Computed values

Crystal; Symmetry; System; Functional; Remark; Nearest-neighbor N-Ca distance (charge state -3) [angstrom]
cubic calcium fluoride (CaF2); Fm-3m; nitrogen at an interstitial site (N_i); HSE06; the guest may have taken a host atom's site; 2.12